Calculated properties

MgO (Fm-3m), Os on Mg's site, charge +1, spin 1/2, about D4h symmetry, nucleus: Mg with 6 O at 2.07 to 2.13 Å, 3.02 Å from the atom with the most spin, mean of 4 alike by DD-PBE0 on HSE06 geometries (remark: the isotropic part lacks core polarization) → ²⁵Mg isotropic hyperfine coupling constant -1.15 MHz, anisotropic ²⁵Mg hyperfine coupling constant b (A∥ = a + 2b) -0.17 MHz
corundum (Al₂O₃), Mg-for-Al substitution paired with a Si-for-Al substitution (Mg_Al–Si_Al), charge +1, spin 1/2, about C1 symmetry, nucleus: Mg with 6 O at 1.93 to 2.33 Å, part of the defect, 2.33 Å from the atom with the most spin by HSE (remark: the isotropic part lacks core polarization) → ²⁵Mg isotropic hyperfine coupling constant 2.36 MHz, anisotropic ²⁵Mg hyperfine coupling constant b (A∥ = a + 2b) -0.41 MHz